Computed values

β-RuP4 (P-1, no. 2), (010) facet, 13.2 Å thick / PBE0@PBE / valence band maximum below the vacuum level: 5.97 eV
CdP2SnS6 (R-3), sheet, 3 layers / rev-vdW-DF2 / valence band maximum below the vacuum level: 5.80 eV